Calculated properties

A vacancy on the oxygen sublattice (V_{O}) in monoclinic hafnium oxide (space group P2_1/c, no. 14) was studied in HSE06 (remark: shallow levels aren't counted), where its highest stable q equals 2 e and its min. stable charge state equals -2 e.